Computed values

Calculations on cubic PS$_3$Zr$_3$ (space group I4$_1$32) with r²SCAN yield a ΔE(VB1–VB2) of 0.03 eV.
Calculations on monoclinic O$_8$OsP$_2$Pb (space group C2/m) with r²SCAN yield a 3p-projected electron count per P site in the occupied bands of 1.0, a centre of gravity of the occupied P 3p states with respect to the top of the valence band of -7.32 eV, a 2p-projected electron count per O site in the occupied bands of 5.0 and a centre of gravity of the occupied O 2p states with respect to the top of the valence band of -5.21 eV.
With r2SCAN+U, we obtain for orthorhombic Cl$_2$MnO$_6$Sb$_4$ (space group P2$_1$2$_1$2$_1$) a magnetisation μ$_{0M}$ of 0.12 T.
Calculations on orthorhombic Hf$_7$Zr$_3$ (space group Immm) with r²SCAN yield a real part of the relative permittivity at 633 nm of -0.27 and an absorptive part ε$_2$ of the complex permittivity for 633 nm light of 21.